orthorhombic NdCoO3 in No. 62 / Meep, on r2SCAN with the gap of HSE06 / wire-grid extinction ratio at 248 nm: 18.4 dB / wire-grid transmittance at 248 nm: 53 %
tetragonal TiWCu in No. 129 / Meep, on r2SCAN / wire-grid extinction ratio at 248 nm: 34.2 dB / wire-grid transmittance at 248 nm: 50 %
rhombohedral ordered Ge0.75Si0.25Te in No. 160 / Meep, on r2SCAN+rVV10 with the gap of HSE06 / wire-grid extinction ratio at 248 nm: 18.5 dB / wire-grid transmittance at 248 nm: 48 %
tetragonal PrCu2Sn2 in No. 139 / Meep, on r2SCAN+rVV10 / wire-grid extinction ratio at 248 nm: 27.8 dB / wire-grid transmittance at 248 nm: 49 %
orthorhombic Ni5ZrO4(BO3)2 in No. 62, gap: HSE06, wavelength: 248, period: 100, width: 30, height: 150 / Meep, on r2SCAN+U with the gap of HSE06 / wire-grid extinction ratio at 248 nm: 1.4 dB / wire-grid transmittance at 248 nm: 95 %
triclinic YZr4O9 in No. 1 / Meep, on r2SCAN with the gap of HSE06 / wire-grid extinction ratio at 248 nm: 0.9 dB / wire-grid transmittance at 248 nm: 97 %
trigonal ZrPd3In2 in No. 164 / Meep, on r2SCAN / wire-grid extinction ratio at 248 nm: 29.5 dB / wire-grid transmittance at 248 nm: 46 %
La4Pt3Ag in Pmm2 / Meep, on r2SCAN / wire-grid extinction ratio at 248 nm: 26.1 dB / wire-grid transmittance at 248 nm: 45 %
rhombohedral Ac6OsO12 in No. 148 / Meep, on r2SCAN with the gap of HSE06 / wire-grid extinction ratio at 248 nm: 4.9 dB / wire-grid transmittance at 248 nm: 74 %
orthorhombic Sr2Fe3O3Se2 in No. 55 / Meep, on r2SCAN with the gap of HSE06 / wire-grid extinction ratio at 248 nm: 14.6 dB / wire-grid transmittance at 248 nm: 61 %
tetragonal BaPd2In2 in No. 129 / Meep, on r2SCAN / wire-grid extinction ratio at 248 nm: 14.9 dB / wire-grid transmittance at 248 nm: 39 %
La2IrO6 in P42/mnm / Meep, on r2SCAN with the gap of HSE06 / wire-grid extinction ratio at 248 nm: 2.2 dB / wire-grid transmittance at 248 nm: 88 %
monoclinic Bi4Mn3ScO12 in No. 5 / Meep, on r2SCAN with the gap of HSE06 / wire-grid extinction ratio at 248 nm: 7.8 dB / wire-grid transmittance at 248 nm: 75 %
monoclinic Cu2CoO4 in No. 12 / Meep, on r2SCAN+U with the gap of HSE06 / wire-grid extinction ratio at 248 nm: 9.1 dB / wire-grid transmittance at 248 nm: 42 %
orthorhombic FeAlTiO5 in No. 36 / Meep, on r2SCAN+U with the gap of HSE06 / wire-grid extinction ratio at 248 nm: 15.9 dB / wire-grid transmittance at 248 nm: 59 %
rhombohedral AgBiTe2 in No. 166 / Meep, on r2SCAN+rVV10 / wire-grid extinction ratio at 248 nm: 5.8 dB / wire-grid transmittance at 248 nm: 33 %